Relaxed structures from a DFT study of As on Te's site next to Cl on Te's site in CdTe (F-43m)

They can include metastable forms and reference structures, such as a clean host or a free molecule. Learned potentials proposed many of the starting structures, and made any amorphous part.

A periodic cell (AsCd128ClTe126), relaxed in HSE06:
256
Lattice="-13.1276 13.1276 13.1276 13.1276 -13.1276 13.1276 13.1276 13.1276 -13.1276" pbc="T T T"
Cd 13.125 9.841 -9.836
Cd 9.838 13.127 -9.835
Te 14.769 8.201 -8.202
Te 11.485 11.485 -8.201
Te 8.2 14.773 -8.202
Cd 9.843 9.839 -6.562
Cd 6.565 13.125 -6.563
Te 14.769 4.922 -4.924
Te 4.927 8.203 -4.926
Te 11.48 8.197 -4.92
Te 8.206 11.485 -4.922
Te 4.925 14.767 -4.921
Cd 19.68 3.294 -3.282
Cd 9.831 6.548 -3.289
Cd 3.286 6.569 -3.281
Cd 16.407 6.565 -3.282
Cd 6.565 9.844 -3.282
Cd 13.126 9.843 -3.283
Cd 3.286 13.124 -3.28
Cd 9.848 13.127 -3.281
Cd 6.566 16.41 -3.281
Te 4.924 4.91 -1.653
Te 21.317 1.653 -1.631
Te 11.481 4.918 -1.644
Te 18.051 4.933 -1.635
Te 1.644 8.207 -1.641
Te 8.206 8.202 -1.641
Te 14.768 8.206 -1.643
Te 4.932 11.488 -1.635
Te 11.489 11.488 -1.641
Te 1.644 14.764 -1.637
Te 8.208 14.77 -1.637
Te 4.919 18.058 -1.647
Cd -0.007 0.01 0.041
Cd 19.681 -0.001 0.007
Cd 3.286 3.288 0.001
Cd 9.836 3.274 -0.01
Cd 16.41 3.283 -0.006
Cd 0 6.577 0.009
Cd 6.563 6.556 -0.008
Cd 13.125 6.564 -0.008
Cd 3.284 9.848 0.001
Cd 9.851 9.845 -0.002
Cd 16.418 9.832 0.013
Cd -0.006 13.126 0.004
Cd 6.577 13.126 0.01
Cd 3.283 16.411 -0.002
Te 21.332 -1.641 1.641
Te 4.921 1.633 1.631
Te 11.482 1.642 1.637
Te 18.048 1.645 1.645
Te 1.642 4.923 1.64
Te 8.206 4.922 1.639
Te 14.764 4.92 1.634
Te -1.644 8.209 1.644
Te 4.928 8.202 1.637
Te 11.493 8.208 1.645
Te 1.641 11.486 1.641
Te 4.926 14.77 1.64
Te 1.639 18.068 1.622
Te -1.636 21.334 1.636
Te 1.641 -1.641 1.651
Te -1.652 1.653 1.657
Te 8.225 11.489 1.657
Cd 16.415 6.571 3.248
Cd 6.567 -3.28 3.281
Cd 3.286 0.005 3.291
Cd 9.835 -0.002 3.269
Cd 16.408 -0.003 3.28
Cd -0.001 3.294 3.293
Cd 6.564 3.278 3.275
Cd 13.127 3.282 3.279
Cd 19.688 3.292 3.284
Cd 3.284 6.566 3.283
Cd 9.85 6.565 3.278
Cd 6.565 9.848 3.278
Cd 13.172 9.848 3.251
Cd -0.009 9.854 3.287
Cd 3.278 13.131 3.28
Cd 9.881 13.117 3.306
Cd -0.003 16.42 3.27
Cd 6.571 16.406 3.282
Cd 3.281 19.69 3.282
Te 4.926 -1.641 4.925
Te 11.481 -1.639 4.914
Te 18.052 -1.642 4.921
Te 1.641 1.644 4.925
Te 8.206 1.642 4.92
Te 14.767 1.639 4.92
Te -1.648 4.934 4.922
Te 4.927 4.921 4.92
Te 11.493 4.931 4.926
Te 18.051 4.938 4.921
Te 1.64 8.205 4.92
Te 8.208 8.206 4.922
Te 14.777 8.203 4.927
Te -1.652 11.49 4.92
Te 4.921 11.486 4.92
Te 1.636 14.774 4.915
Te 8.216 14.761 4.924
Te -1.646 18.045 4.923
Te 4.926 18.048 4.919
Te -4.923 21.325 4.921
Te 11.537 11.466 4.957
Cd 16.426 3.277 6.547
Cd 6.563 -6.562 6.562
Cd 13.126 -6.558 6.559
Cd 3.283 -3.283 6.568
Cd 9.844 -3.279 6.562
Cd 16.411 -3.284 6.562
Cd 0.003 -0.001 6.568
Cd 6.566 0.003 6.568
Cd 13.126 -0.003 6.56
Cd -3.277 3.283 6.563
Cd 3.287 3.282 6.568
Cd 9.848 3.284 6.562
Cd -6.532 6.571 6.558
Cd -0.001 6.566 6.565
Cd 6.565 6.563 6.565
Cd 13.153 6.55 6.569
Cd -3.297 9.832 6.555
Cd 3.278 9.845 6.563
Cd 9.834 9.853 6.561
Cd -0.008 13.125 6.554
Cd 6.555 13.132 6.559
Cd -3.3 16.39 6.55
Cd 3.277 16.409 6.559
Cd -0.007 19.686 6.564
Te 8.206 -8.205 8.204
Te 14.772 -8.198 8.201
Te 4.926 -4.923 8.206
Te 11.487 -4.921 8.202
Te 1.644 -1.641 8.207
Te 8.204 -1.642 8.205
Te 14.771 -1.641 8.203
Te -1.639 1.641 8.205
Te 4.931 1.647 8.209
Te 11.483 1.636 8.202
Te -4.917 4.921 8.209
Te 1.642 4.923 8.204
Te 8.224 4.941 8.206
Te 14.77 4.9 8.203
Te -1.641 8.206 8.204
Te 4.92 8.201 8.204
Te 11.53 8.247 8.19
Te 18.045 8.203 8.196
Te -4.924 11.501 8.18
Te 1.638 11.487 8.201
Te 8.196 11.486 8.204
Te -1.641 14.77 8.2
Te 4.92 14.771 8.204
Te -4.94 18.028 8.204
Cd 9.837 -6.551 9.846
Cd 13.128 -3.279 9.846
Cd 0.004 3.281 9.847
Cd 6.576 3.293 9.848
Cd 16.404 6.55 9.821
Cd -3.275 6.565 9.848
Cd 9.874 6.589 9.838
Cd -6.534 9.848 9.802
Cd 0 9.843 9.847
Cd 6.555 9.841 9.849
Cd -3.286 13.121 9.83
Cd 3.278 13.125 9.842
Cd -6.596 16.366 9.818
Cd -0.002 16.407 9.841
Cd 13.122 -9.802 9.851
Cd 6.559 -3.274 9.854
Cd 3.291 -0.002 9.853
Cd 9.842 -0.002 9.851
Cd 13.124 3.266 9.85
Cd 3.281 6.559 9.851
Cd 13.085 9.88 9.889
Cd 9.805 13.137 9.853
Cd -9.847 13.201 9.888
Te 14.784 8.246 11.444
Te -8.24 11.466 11.436
Te 14.731 -11.475 11.498
Te 11.477 -8.189 11.496
Te 8.201 -4.918 11.489
Te 4.926 -1.637 11.497
Te 11.486 -1.643 11.487
Te 1.645 1.643 11.485
Te 8.207 1.646 11.487
Te -1.639 4.919 11.492
Te 4.922 4.919 11.491
Te 11.495 4.933 11.478
Te -4.928 8.208 11.48
Te 1.638 8.197 11.492
Te 8.211 8.206 11.482
Te -1.642 11.488 11.483
Te 4.919 11.485 11.488
Te 11.475 11.525 11.499
Te -4.933 14.759 11.474
Te 1.64 14.768 11.484
Cd 9.838 -9.835 13.135
Cd 6.553 -6.542 13.145
Cd 9.835 -3.273 13.137
Cd 0.015 -0.005 13.129
Cd -3.273 3.275 13.136
Cd 3.296 3.263 13.145
Cd 9.848 3.287 13.125
Cd 0.006 6.549 13.141
Cd -6.561 6.565 13.123
Cd 6.568 6.556 13.127
Cd 13.135 6.589 13.101
Cd -3.281 9.845 13.122
Cd 3.28 9.839 13.129
Cd 9.842 9.842 13.132
Cd -9.843 9.853 13.14
Cd -6.588 13.117 13.093
Cd -0.001 13.127 13.125
Cd 6.567 0.011 13.151
Te -4.939 11.489 14.748
Te 8.201 -8.196 14.772
Te 4.947 -4.894 14.794
Te 1.664 -1.627 14.767
Te 8.198 -1.646 14.774
Te -1.629 1.633 14.778
Te 4.901 1.615 14.792
Te 11.485 1.645 14.767
Te -4.921 4.922 14.767
Te 1.641 4.901 14.785
Te 8.202 4.916 14.771
Te -8.205 8.206 14.766
Te -1.642 8.202 14.767
Te 4.924 8.198 14.768
Te 1.64 11.485 14.766
Cd 9.827 -6.542 16.42
Cd 9.821 0.01 16.405
Cd 0.028 3.239 16.441
Cd 6.567 3.245 16.405
Cd -3.274 6.556 16.41
Cd 3.287 6.55 16.413
Cd 9.846 6.556 16.405
Cd -0.001 9.844 16.407
Cd 6.563 9.838 16.41
Cd 6.454 -3.119 16.518
Cd 3.408 -0.16 16.51
Te 8.178 -4.894 18.026
As 4.96 -1.594 18.011
Te -1.628 4.91 18.049
Te 4.923 4.904 18.049
Te -4.919 8.202 18.046
Te 1.644 8.204 18.046
Te 1.682 1.579 18.065
Te 8.18 1.615 18.072
Cd 3.703 -3.414 19.269
Cd 6.461 -0.158 19.564
Cd -0.043 0.076 19.69
Cd -3.283 3.288 19.687
Cd 3.277 3.272 19.696
Cd 6.56 6.55 19.686
Te 4.906 1.579 21.292
Te -1.652 1.652 21.369
Cl 1.425 -1.427 21.548

A periodic cell (AsCd128ClTe126), relaxed in DD-r2SCAN (13.3% exact exchange):
256
Lattice="-13.0835 13.0835 13.0835 13.0835 -13.0835 13.0835 13.0835 13.0835 -13.0835" pbc="T T T"
Cd 13.08 9.809 -9.802
Cd 9.805 13.083 -9.803
Te 14.719 8.174 -8.173
Te 11.446 11.448 -8.173
Cd 13.076 6.537 -6.54
Cd 9.81 9.806 -6.539
Cd 6.542 13.081 -6.54
Te 14.719 4.907 -4.906
Te 4.91 8.177 -4.909
Te 11.441 8.17 -4.901
Te 8.178 11.448 -4.905
Te 4.908 14.717 -4.904
Cd 19.613 3.283 -3.269
Cd 3.274 6.548 -3.27
Cd 9.797 6.526 -3.276
Cd 16.352 6.544 -3.269
Cd 6.542 9.812 -3.269
Cd 13.082 9.81 -3.27
Cd 3.274 13.08 -3.268
Cd 9.814 13.084 -3.269
Cd 6.544 16.355 -3.27
Te 14.718 1.637 -1.635
Te 21.246 1.646 -1.626
Te 4.906 4.893 -1.649
Te 11.441 4.903 -1.637
Te 17.99 4.918 -1.627
Te 1.636 8.18 -1.635
Te 8.177 8.175 -1.634
Te 14.719 8.179 -1.634
Te 4.915 11.45 -1.628
Te 11.45 11.45 -1.633
Te 1.637 14.714 -1.63
Te 8.18 14.72 -1.63
Te 4.902 17.996 -1.64
Cd -0.006 0.009 0.04
Cd 13.081 0 -0.002
Cd 19.614 0 0.007
Cd 3.272 3.27 -0.006
Cd 9.801 3.264 -0.009
Cd 16.354 3.275 -0.002
Cd 6.539 6.533 -0.008
Cd 13.081 6.542 -0.006
Cd -0.001 6.554 0.009
Cd 3.271 9.816 0.002
Cd 9.816 9.812 -0.001
Cd 16.362 9.8 0.017
Cd 6.555 13.081 0.013
Cd 3.271 16.356 0
Te 1.636 -1.636 1.646
Te 14.716 -1.636 1.634
Te -1.646 1.646 1.649
Te 4.902 1.626 1.624
Te 11.442 1.637 1.632
Te 17.987 1.64 1.64
Te 1.636 4.902 1.63
Te 8.177 4.905 1.634
Te 14.715 4.908 1.634
Te -1.64 8.181 1.639
Te 4.909 8.173 1.631
Te 11.453 8.181 1.641
Te 1.634 11.447 1.637
Te 4.908 14.72 1.636
Te 1.632 18.01 1.615
Te -1.63 21.264 1.628
Te 8.198 11.451 1.655
Cd 16.357 6.558 3.247
Cd 13.127 9.815 3.239
Cd 6.545 -3.269 3.272
Cd 13.081 -3.271 3.27
Cd 3.274 0.005 3.281
Cd 9.799 -0.002 3.257
Cd 16.352 -0.002 3.269
Cd -0.002 3.283 3.282
Cd 6.539 3.266 3.263
Cd 13.082 3.271 3.268
Cd 19.62 3.283 3.276
Cd 3.27 6.542 3.269
Cd 9.815 6.542 3.267
Cd -0.011 9.82 3.277
Cd 6.54 9.814 3.267
Cd 3.265 13.087 3.27
Cd 9.851 13.071 3.299
Cd 6.549 16.35 3.273
Cd -0.004 16.367 3.257
Cd 3.269 19.623 3.272
Te 4.908 -1.636 4.91
Te 11.439 -1.633 4.898
Te 17.992 -1.636 4.903
Te 1.634 1.639 4.909
Te 8.175 1.637 4.904
Te 14.716 1.634 4.904
Te 21.255 1.64 4.909
Te -1.645 4.918 4.905
Te 4.908 4.903 4.903
Te 11.451 4.913 4.91
Te 17.988 4.924 4.907
Te 1.633 8.176 4.902
Te 8.177 8.177 4.906
Te 14.723 8.183 4.921
Te 4.902 11.447 4.904
Te 11.502 11.426 4.944
Te -1.649 11.452 4.903
Te -4.931 14.696 4.928
Te 1.629 14.726 4.898
Te 8.188 14.71 4.91
Te -1.641 17.987 4.907
Te 4.909 17.987 4.904
Te -4.905 21.256 4.904
Cd 6.543 -6.542 6.542
Cd 13.082 -6.535 6.538
Cd 3.272 -3.272 6.548
Cd 9.81 -3.268 6.541
Cd 16.355 -3.271 6.54
Cd 0.002 -0.001 6.548
Cd 6.542 0.003 6.547
Cd 13.08 -0.004 6.538
Cd -3.27 3.275 6.541
Cd 3.274 3.271 6.547
Cd 9.812 3.272 6.541
Cd 16.369 3.265 6.526
Cd -0.003 6.544 6.543
Cd 6.54 6.539 6.543
Cd 13.105 6.525 6.547
Cd -6.518 6.558 6.539
Cd -3.289 9.8 6.533
Cd 3.264 9.811 6.54
Cd 9.797 9.819 6.537
Cd -0.01 13.082 6.532
Cd 6.531 13.088 6.538
Cd -3.288 16.338 6.529
Cd 3.265 16.355 6.538
Te 14.722 -8.169 8.173
Te 4.91 -4.907 8.179
Te 11.447 -4.904 8.176
Te 1.638 -1.634 8.181
Te 8.175 -1.636 8.178
Te 14.719 -1.635 8.176
Te -1.637 1.637 8.177
Te 4.913 1.643 8.183
Te 11.442 1.63 8.175
Te -4.905 4.908 8.18
Te 1.634 4.907 8.177
Te 8.196 4.927 8.18
Te 14.719 4.882 8.177
Te -1.637 8.179 8.176
Te 4.901 8.174 8.176
Te 11.492 8.222 8.16
Te 17.974 8.183 8.173
Te 1.63 11.449 8.174
Te 8.166 11.448 8.176
Te -4.909 11.465 8.152
Te -1.635 14.722 8.173
Te 4.902 14.723 8.178
Te -4.925 17.968 8.178
Cd 13.079 -9.77 9.817
Cd 9.803 -6.529 9.813
Cd 6.535 -3.263 9.823
Cd 13.081 -3.267 9.815
Cd 3.28 -0.001 9.822
Cd 9.807 -0.002 9.82
Cd 0.002 3.27 9.815
Cd 6.554 3.283 9.816
Cd 13.078 3.254 9.818
Cd -3.265 6.542 9.815
Cd 3.268 6.537 9.819
Cd 16.349 6.525 9.79
Cd 9.842 6.571 9.804
Cd -6.511 9.815 9.769
Cd -0.002 9.81 9.814
Cd 6.53 9.808 9.815
Cd 13.056 9.851 9.839
Cd -9.817 13.143 9.837
Cd -3.275 13.079 9.797
Cd 3.264 13.083 9.81
Cd 9.772 13.092 9.818
Cd -6.578 16.309 9.784
Cd -0.003 16.354 9.81
Te 14.684 -11.447 11.448
Te 1.638 1.639 11.447
Te 11.456 4.918 11.439
Te -4.912 8.181 11.443
Te 8.183 8.181 11.442
Te 14.736 8.222 11.403
Te -8.216 11.426 11.394
Te 4.901 11.448 11.45
Te -1.638 11.45 11.445
Te 11.446 11.485 11.449
Te -4.919 14.71 11.435
Te 11.439 -8.163 11.457
Te 8.172 -4.903 11.452
Te 4.909 -1.631 11.461
Te 11.444 -1.638 11.452
Te 8.177 1.64 11.451
Te -1.635 4.903 11.454
Te 4.905 4.904 11.453
Te 1.63 8.17 11.454
Cd -6.571 13.071 13.044
Cd 9.804 -9.802 13.091
Cd 6.529 -6.518 13.106
Cd 9.797 -3.262 13.098
Cd 0.015 -0.004 13.087
Cd 6.545 0.01 13.11
Cd 13.076 -0.002 13.089
Cd -3.262 3.264 13.094
Cd 3.282 3.254 13.1
Cd 9.814 3.278 13.081
Cd -6.539 6.542 13.08
Cd 0.005 6.526 13.099
Cd 6.547 6.536 13.082
Cd 13.091 6.571 13.053
Cd -9.809 9.819 13.098
Cd -3.271 9.812 13.079
Cd 3.267 9.806 13.085
Cd 9.815 9.811 13.08
Te 8.172 -8.169 14.723
Te 1.659 -1.618 14.72
Te 8.164 -1.644 14.732
Te -1.624 1.627 14.731
Te 4.883 1.613 14.743
Te 11.445 1.64 14.718
Te -4.905 4.905 14.719
Te 1.634 4.885 14.737
Te 8.174 4.902 14.721
Te -8.177 8.177 14.718
Te -1.638 8.175 14.718
Te 4.907 8.172 14.718
Te 8.181 11.448 14.714
Te -4.926 11.451 14.697
Te 4.929 -4.874 14.75
Cd 6.546 3.236 16.35
Cd 9.813 6.536 16.349
Cd 9.79 -6.518 16.367
Cd 9.785 0.01 16.35
Cd 0.028 3.226 16.39
Cd -3.263 6.533 16.356
Cd 3.275 6.53 16.357
Cd 6.543 9.807 16.352
Cd 6.418 -3.102 16.477
Cd 3.401 -0.156 16.455
Te 8.145 -4.874 17.966
As 4.933 -1.582 17.963
Te 1.679 1.573 18.007
Te -1.623 4.893 17.99
Te 4.908 4.891 17.988
Te -4.903 8.173 17.986
Te 1.638 8.177 17.985
Cd 3.668 -3.377 19.227
Cd 6.44 -0.156 19.495
Cd -0.025 0.059 19.629
Cd -3.265 3.27 19.623
Cd 3.267 3.265 19.628
Cd 6.539 6.53 19.62
Te 4.889 1.572 21.216
Te -1.636 1.636 21.295
Te -4.902 4.902 21.26
Cl 1.459 -1.457 21.437

A periodic cell (AsCd128ClTe126), relaxed in r2SCAN:
256
Lattice="-13.1149 13.1149 13.1149 13.1149 -13.1149 13.1149 13.1149 13.1149 -13.1149" pbc="T T T"
Cd 13.111 9.832 -9.825
Cd 9.828 13.114 -9.826
Te 14.754 8.193 -8.192
Te 11.473 11.475 -8.192
Cd 13.108 6.553 -6.555
Cd 9.834 9.83 -6.555
Cd 6.558 13.113 -6.556
Te 14.754 4.919 -4.918
Te 4.922 8.197 -4.921
Te 11.468 8.189 -4.913
Te 8.198 11.475 -4.917
Te 4.919 14.753 -4.916
Cd 19.66 3.291 -3.277
Cd 9.82 6.541 -3.284
Cd 3.282 6.564 -3.277
Cd 16.391 6.56 -3.277
Cd 6.558 9.836 -3.277
Cd 13.113 9.833 -3.278
Cd 3.282 13.111 -3.275
Cd 9.838 13.115 -3.277
Cd 6.56 16.394 -3.279
Te 4.917 4.905 -1.653
Te 14.754 1.642 -1.638
Te 21.297 1.65 -1.63
Te 11.469 4.915 -1.64
Te 18.033 4.93 -1.631
Te 1.64 8.2 -1.639
Te 8.197 8.194 -1.638
Te 14.754 8.199 -1.638
Te 4.927 11.478 -1.631
Te 11.477 11.477 -1.638
Te 1.64 14.749 -1.634
Te 8.199 14.756 -1.634
Te 4.914 18.039 -1.643
Cd -0.006 0.009 0.04
Cd 13.112 0 -0.002
Cd 19.662 -0.001 0.007
Cd 3.28 3.276 -0.008
Cd 9.825 3.271 -0.009
Cd 16.393 3.283 -0.001
Cd 6.554 6.549 -0.008
Cd -0.001 6.57 0.009
Cd 13.112 6.558 -0.006
Cd 3.279 9.839 0.002
Cd 9.839 9.836 -0.001
Cd 16.401 9.823 0.017
Cd 6.571 13.113 0.013
Cd 3.279 16.395 0
Te 14.752 -1.64 1.638
Te 4.914 1.63 1.627
Te 11.47 1.641 1.636
Te 18.03 1.644 1.645
Te 1.64 4.913 1.633
Te 8.196 4.917 1.638
Te 14.751 4.921 1.639
Te -1.645 8.2 1.644
Te 4.921 8.193 1.635
Te 11.48 8.2 1.644
Te 1.637 11.474 1.641
Te 4.92 14.756 1.64
Te 1.636 18.054 1.619
Te -1.634 21.315 1.632
Te 1.64 -1.64 1.65
Te -1.65 1.65 1.653
Te 8.219 11.479 1.659
Cd 13.158 9.838 3.246
Cd 6.561 -3.276 3.279
Cd 13.112 -3.279 3.278
Cd 3.282 0.005 3.289
Cd 9.822 -0.002 3.264
Cd 16.392 -0.002 3.277
Cd -0.002 3.291 3.29
Cd 6.555 3.274 3.271
Cd 13.114 3.279 3.276
Cd 19.666 3.292 3.284
Cd 3.278 6.557 3.277
Cd 9.839 6.558 3.275
Cd 16.395 6.577 3.257
Cd -0.011 9.844 3.285
Cd 6.556 9.838 3.274
Cd 3.272 13.118 3.277
Cd 9.876 13.103 3.309
Cd -0.004 16.406 3.265
Cd 6.565 16.389 3.281
Cd 3.277 19.67 3.28
Te 4.92 -1.64 4.922
Te 11.467 -1.637 4.909
Te 18.036 -1.641 4.914
Te 1.638 1.643 4.922
Te 8.195 1.641 4.915
Te 14.751 1.638 4.916
Te 21.306 1.644 4.92
Te -1.649 4.93 4.917
Te 4.92 4.915 4.915
Te 11.479 4.924 4.921
Te 18.031 4.937 4.919
Te 1.637 8.196 4.913
Te 8.197 8.197 4.917
Te 14.758 8.206 4.936
Te -1.653 11.48 4.915
Te 4.914 11.475 4.915
Te -4.943 14.731 4.941
Te 8.208 14.745 4.921
Te 1.632 14.762 4.91
Te -1.645 18.03 4.918
Te 4.921 18.03 4.916
Te -4.917 21.306 4.916
Te 11.53 11.453 4.956
Cd 16.409 3.273 6.541
Cd -3.296 9.823 6.549
Cd -0.01 13.113 6.547
Cd -3.296 16.377 6.545
Cd 6.559 -6.558 6.557
Cd 13.113 -6.55 6.553
Cd 3.28 -3.28 6.563
Cd 9.833 -3.276 6.556
Cd 16.395 -3.279 6.555
Cd 0.001 -0.001 6.564
Cd 6.558 0.004 6.563
Cd 13.111 -0.004 6.554
Cd -3.279 3.283 6.557
Cd 3.282 3.279 6.563
Cd 9.836 3.28 6.557
Cd 13.136 6.54 6.562
Cd -6.537 6.577 6.555
Cd -0.003 6.56 6.559
Cd 6.556 6.555 6.559
Cd 3.272 9.835 6.556
Cd 9.82 9.843 6.553
Cd 6.546 13.12 6.553
Cd 3.272 16.394 6.554
Te 14.758 -8.189 8.192
Te 4.922 -4.919 8.199
Te 11.474 -4.915 8.195
Te 1.642 -1.638 8.201
Te 8.195 -1.64 8.198
Te 14.755 -1.639 8.196
Te -1.641 1.642 8.197
Te 4.926 1.647 8.203
Te 11.47 1.634 8.195
Te -4.919 4.921 8.199
Te 1.638 4.919 8.196
Te 8.217 4.939 8.2
Te 14.754 4.893 8.196
Te -1.641 8.199 8.196
Te 4.913 8.193 8.196
Te 11.52 8.242 8.178
Te 18.014 8.206 8.192
Te -4.92 11.493 8.172
Te 1.634 11.476 8.193
Te 8.185 11.475 8.196
Te -1.639 14.757 8.193
Te 4.914 14.758 8.198
Te -4.938 18.01 8.198
Cd 13.11 -9.793 9.84
Cd 9.826 -6.545 9.837
Cd 6.551 -3.271 9.847
Cd 13.112 -3.274 9.838
Cd 3.288 -0.002 9.845
Cd 9.83 -0.002 9.844
Cd 0.001 3.278 9.838
Cd 6.571 3.291 9.839
Cd 13.109 3.261 9.841
Cd 16.388 6.54 9.814
Cd -3.273 6.558 9.838
Cd 3.276 6.553 9.843
Cd 9.867 6.588 9.828
Cd -6.526 9.838 9.792
Cd -0.001 9.833 9.837
Cd 6.545 9.832 9.839
Cd -3.282 13.11 9.821
Cd 3.272 13.114 9.834
Cd 9.795 13.124 9.841
Cd -6.595 16.347 9.807
Cd -0.003 16.393 9.834
Cd 13.09 9.876 9.861
Cd -9.843 13.172 9.858
Te 14.772 8.242 11.43
Te -8.235 11.453 11.42
Te 14.718 -11.476 11.474
Te 11.466 -8.182 11.484
Te 8.192 -4.915 11.48
Te 4.921 -1.635 11.489
Te 11.471 -1.642 11.479
Te 1.642 1.643 11.475
Te 8.197 1.644 11.478
Te -1.639 4.915 11.481
Te 4.917 4.915 11.48
Te 11.484 4.929 11.467
Te -4.924 8.2 11.47
Te 1.634 8.189 11.482
Te 8.203 8.2 11.469
Te -1.642 11.477 11.473
Te 4.912 11.475 11.477
Te 11.475 11.513 11.476
Te -4.93 14.746 11.463
Cd 9.828 -9.826 13.122
Cd 6.544 -6.533 13.137
Cd 9.82 -3.269 13.13
Cd 0.014 -0.005 13.117
Cd 6.561 0.009 13.142
Cd 13.107 -0.002 13.12
Cd -3.27 3.272 13.125
Cd 3.29 3.262 13.131
Cd 9.838 3.285 13.112
Cd 0.005 6.541 13.131
Cd -6.554 6.558 13.112
Cd 6.563 6.552 13.114
Cd 13.123 6.588 13.083
Cd -9.832 9.843 13.13
Cd -3.279 9.836 13.111
Cd 3.275 9.83 13.117
Cd 9.84 9.834 13.11
Cd -6.588 13.103 13.074
Te -4.939 11.479 14.731
Te 8.201 11.475 14.749
Te 8.192 -8.189 14.758
Te 4.942 -4.885 14.786
Te 8.181 -1.65 14.769
Te 1.663 -1.622 14.755
Te -1.627 1.631 14.766
Te 4.895 1.616 14.778
Te 11.472 1.644 14.753
Te -4.917 4.917 14.754
Te 1.638 4.895 14.773
Te 8.194 4.913 14.757
Te -8.197 8.197 14.754
Te -1.642 8.194 14.754
Te 4.919 8.191 14.753
Cd 9.813 -6.533 16.406
Cd 9.808 0.009 16.389
Cd 0.028 3.232 16.431
Cd 6.561 3.243 16.389
Cd -3.271 6.549 16.396
Cd 3.283 6.545 16.396
Cd 9.837 6.552 16.388
Cd 6.56 9.831 16.391
Cd 6.43 -3.11 16.52
Cd 3.408 -0.156 16.493
Te 8.164 -4.885 18.008
As 4.944 -1.582 18.006
Te 1.685 1.575 18.05
Te -1.627 4.905 18.033
Te 4.92 4.902 18.031
Te -4.915 8.193 18.03
Te 1.642 8.197 18.028
Cd 3.672 -3.374 19.279
Cd 6.457 -0.156 19.543
Cd -0.022 0.057 19.678
Cd -3.272 3.276 19.671
Cd 3.275 3.272 19.675
Cd 6.554 6.545 19.667
Te -1.639 1.639 21.347
Te 4.901 1.575 21.265
Te -4.913 4.913 21.311
Cl 1.469 -1.466 21.482
